Task: estimate the LDA result for substitutional Sn on the Ga site (Sn_Ga) in gallium monophosphide (space group I-4m2) (under +2.4% of biaxial strain in the (001) plane, 1 in 16) (remark: doubtful: it includes the strain energy of another functional's geometry).
Answer: substitution energy E_sub 1.73 eV

Task: estimate the PET-OMat-S (machine-learned potential) result for V substituting for Nb (next to 4 S and 2 Se) in NbWSSe3 (space group Pmm2) (1 in 4) (remark: doubtful: it includes the strain energy of another functional's geometry).
Answer: substitution energy E_sub 0.73 eV

Q: What does r2SCAN give for substitutional As on the Te site (As_Te) (10-fold site) in K5Te3 (space group P-1) (1 in 12) (remark: doubtful: it includes the strain energy of another functional's geometry)?
A: The substitution energy E_sub is 2.49 eV.

Q: What does vdW-DF-cx give for P substituting for Ta (site 2 of 2) in TaC (space group P63mc) (1 in 16) (remark: doubtful: it includes the strain energy of another functional's geometry)?
A: The substitution energy E_sub is 1.10 eV.

Task: estimate the SevenNet-l3i5 (machine-learned potential) result for substitutional Pt on the Ni site (Pt_Ni) in NbNiSi (space group F-43m) (1 in 8).
Answer: substitution energy E_sub -0.78 eV

Q: What does PBE+D3(BJ) give for a substitutional P atom (P_Te) in trigonal tellurium (space group P3221) (1 in 27) (remark: doubtful)?
A: The substitution energy E_sub is 0.73 eV.

Q: What does PET-OMat-S+D3(BJ) (machine-learned potential) give for substitutional Cl on the Se site (Cl_Se) in SnSSe (space group P3m1) (under -1.2% of biaxial strain in the (0001) plane, 1 in 9)?
A: The substitution energy E_sub is -1.19 eV.

Q: What does r2SCAN give for substitutional Ta on the W site (Ta_W) in W2MoSi6 (space group C222) (1 in 8) (remark: doubtful: it includes the strain energy of another functional's geometry)?
A: The substitution energy E_sub is -0.54 eV.

Q: What does optB88-vdW give for substitutional Sb on the Te site (Sb_Te) (site 4 of 4) in Mo4SSe3Te4 (space group P3m1) (1 in 12) (remark: doubtful: it includes the strain energy of another functional's geometry)?
A: The substitution energy E_sub is 1.02 eV.

Q: What does SevenNet-0 (machine-learned potential) give for substitutional F on the O site (F_O) in alpha-quartz silicon(IV) oxide (1 in 18)?
A: The substitution energy E_sub is 2.45 eV.

Task: estimate the PET-OMat-S+D3(BJ) (machine-learned potential) result for Si substituting for P (next to 1 Ga and 3 In) in InGaPSb (space group P3m1) (1 in 8).
Answer: substitution energy E_sub 1.14 eV

Task: estimate the PBE result for substitutional Bi on the W site (Bi_W) in WMoTe4 (space group P-6m2) (under -1.6% of biaxial strain in the (0001) plane, 1 in 4) (remark: doubtful: it includes the strain energy of another functional's geometry).
Answer: substitution energy E_sub 2.44 eV

Task: estimate the r2SCAN result for substitutional C on the N site (C_N) (next to 2 Nb and 4 Ta) in Ta2NbN3 (space group Amm2) (1 in 15).
Answer: substitution energy E_sub 1.84 eV

Task: estimate the r2SCAN result for C substituting for N in h-ScN (space group P63/mmc) (1 in 16).
Answer: substitution energy E_sub 4.43 eV

Task: estimate the MS2 result for substitutional Cd on the Na site (Cd_Na) (site 2 of 2) in Na2BiSbO6 (space group R3) (1 in 8) (remark: doubtful: it includes the strain energy of another functional's geometry).
Answer: substitution energy E_sub 1.51 eV

Task: estimate the PBEsol result for substitutional B on the C site (B_C) (site 2 of 3) in tin monocarbide (space group P63mc) (1 in 24).
Answer: substitution energy E_sub 0.21 eV